DFT results

GGA-PBEsol predicts that Zn2SeTe [R3m] (R3m order with 12% unlike pairs) has a formation energy from the elements of -0.51 eV per atom.
MACE-MPA-0 (machine-learned potential) gives tetragonal Al₄W₅ [I4/mmm] (remark: doubtful: the cell is unstable against strain in DFT) an elastic constant C11 of 217.9 GPa, an elastic constant C12 of 258.9 GPa, an elastic constant C13 of 188.4 GPa, an elastic constant C33 of 312.3 GPa and an elastic constant C44 of 97.49 GPa.
MACE-MPA-0+D3(BJ) (machine-learned potential) gives trigonal Ga₂TeS [P3̄m1] (uniaxial [11̄00] strain of -1.6%) an atomic volume of 25.8 Å3/atom.
PET-OMAD-S+D3(BJ) (machine-learned potential) predicts that AlAsSiS [P3m1] (-0.5% biaxial strain in the (0001) plane) (remark: doubtful: it relaxed to a cell whose proportions differ from the given one's by over 8%) has a ΔE vs. the undeformed cell of 0.412 meV/atom and a ⟨σ_∥⟩ (tension positive) of -0.651 GPa.
r²SCAN predicts that trigonal NaLiTa₂S₄ [P3̄m1] has a K_0 of 90 GPa.
BLYP predicts that orthorhombic Li₂RuO₃ [Immm] (remark: doubtful: it includes the strain energy of another functional's geometry) has a formation energy from the elements of -1.67 eV per atom.
GGA-PBEsol predicts that orthorhombic NiPd₃ [Cmmm] (in the PtPd₃ lattice) has a Poisson's ratio (Voigt–Reuss–Hill average) of 0.326, a longitudinal sound velocity v_l (polycrystalline) of 4.485 km s⁻¹, an isotropic aggregate V_S of 2.281 km s⁻¹ and a θ_D from elastic constants of 311.1 K.
GGA-PBEsol gives Li2CaAg2As2 [R-3m] (+1.5% uniaxial strain along [0001]) an atomic volume of 18.4 Å3/atom.